According to optB88-vdW//rev-vdW-DF2, an adlayer of iPr-amd on Al/Cu-terminated θ-CuAl2(101) (1.88 nm² cell, iPr-amd: N,N'-diisopropylacetamidinate) (remark: not checked against measurements; the surface itself rearranges) has an average formation energy per adsorbate at a coverage of 2.1 nm⁻², relative to gas-phase CH4, NH3 and H2 of 5.29 eV.